Vacancy-assisted diffusion of substitutional zirconium on titanium sites in titanium(IV) oxide (anatase, 4- charge state) was studied in r²SCAN (remark: The r2SCAN search in 96 sites also met a path whose top is at only about 2.0 eV; this method missed its lab check), where its migration barrier (in all three dimensions) equals 2.53 eV.
The (010) surface of MgNiO3 in Pnma (ending in O over Ni and, on the other side, ending in MgO over O) was studied in r2SCAN+U, where its mean surface energy equals 1.46 J/m², its filled surface states above valence top equals 0.30 eV and its mean tensile surface stress averaged over directions equals 0.4 N/m.
Within r2SCAN+rVV10 with HSE06 band edges, the point defect V_Br in Rb3Sb2Br9 in P2_1/c (Wyckoff 4e, x = 0.18, y = 0.7, z = 0.61, equilibrated with the competing phases the compound would decompose into) is found to have a formation energy with Fermi level at valence band top (charge +1) of -0.21 eV, a formation energy with Fermi level at valence band top (charge 0) of 1.16 eV and a formation energy with Fermi level at valence band top (charge -1) of 3.20 eV.
Within r²SCAN, a random alloy of Cr3.75W1.25Si3 in I4/mcm is found to have a volume of 13 Å³ per atom.
Within HSE, the B_Si–N_O center in α-quartz silicon(IV) oxide (remark: shallow levels aren't counted) is found to have a lowest stable charge of -2 e.
Within r2SCAN+rVV10 with HSE06 band edges, the point defect Pb_Te in B1 lead monotelluride (growth conditions giving the lowest defect formation energy) is found to have a formation energy with Fermi level at valence band top (charge +4) of -0.14 eV, a formation energy with Fermi level at valence band top (charge +3) of 0.51 eV, a formation energy with Fermi level at valence band top (charge +1) of 1.01 eV, a formation energy with Fermi level at valence band top (charge 0) of 1.47 eV, a formation energy with Fermi level at valence band top (charge -1) of 1.95 eV and a formation energy with Fermi level at valence band top (charge -2) of 2.44 eV.
Within r²SCAN, tricalcium tellurate(0 0 1) surface in P2_1/c (top layer O, then Ca, from the bulk band edges) is found to have an ionization potential of 5.4 eV.
Within r2SCAN with HSE06 band edges, the point defect S_N in P4ON6 in Pnnm (8h site at (0.18, 0.88, 0.3), in equilibrium with the host's decomposition products) (remark: further charges may be stable) is found to have a formation energy with Fermi level in mid gap of 2.05 eV.